Formula	System	Theory	Remark	Result
Mo(110), with half a layer of O in threefold hollows (2×1)	Cl atom (in Cl4W; bonded to W, and to 2 Mo of the surface) of reacted WCl5 (split into Cl4W (on Mo and O) and Cl (on Mo)), coverage 0.89 per nm²	r2SCAN+rVV10	other products may be lower	bond distance R(Cl–W) 2.54 angstrom; shortest Cl(adsorbate)–Mo(surface) bond length 2.50 angstrom; distance from Cl to the farthest surface Mo atom bonded to it 2.74 angstrom; vertical offset Δz from the highest non-H atom of the pre-adsorption surface 1.1 angstrom
Ru(0001) surface with a 1/4 ML p(2×2) oxygen adlayer in hcp hollow sites	Cl atom (bonded to W; one of 2 alike) of intact adsorbed WOCl4, surface concentration Γ = 0.99 nm⁻²	r2SCAN+rVV10	at best metastable, as a reacted form is lower	bond distance R(Cl–W) 2.30 angstrom; vertical offset Δz from the highest non-H atom of the pre-adsorption surface 2.6 angstrom
bare Rh(111) slab	Cl atom (in Cl4W; bonded to W) of the adsorbed product of the step WCl5 → WCl4* + Cl*, surface concentration Γ = 1.01 nm⁻²	r2SCAN+rVV10	the product may have lower forms	bond distance R(Cl–W) 2.29 angstrom; vertical offset Δz from the highest non-H atom of the pre-adsorption surface 3.6 angstrom